reaction of the HF2⁻ anion with Si(GeH3)(OH)F–GeH3 (model compound for SiGe) that cleaves the Si–Ge linkage in water, associative pathway, 3 additional explicit waters, etchant concentration 1 mol/L | LC-ωPBE-D3(BJ)/SMD//B3LYP-D4 (remark: this method missed its lab check) | G(reactant complex) − G(separated reactants) at 25 °C: 21.1 kJ/mol | Gibbs energy of activation Δ‡G for TS1 measured from the isolated reactants (formation of the Si-F bond, 25 °C): 31.0 kJ/mol | G(first intermediate, adduct) − G(separated reactants) at 25 °C: 13.7 kJ/mol | G(INT2) − G(separated reactants) at 25 °C (bond broken, new group on the center): 50.4 kJ/mol | ΔG(separated reactants → H-transfer TS3) at 25 °C: 48.6 kJ/mol | Gibbs free energy change from the separated reactants to the product complex at 25 °C: -99.1 kJ/mol